Calculated properties

Crystal; Symmetry; Theory; Remark; Mixing enthalpy with respect to I-42d AgGaTe₂ and I-42d AgAlTe₂ [meV/atom]
Ag2AlGaTe4; I-4; PBE0; doubtful: it includes the strain energy of another functional's geometry; 0.700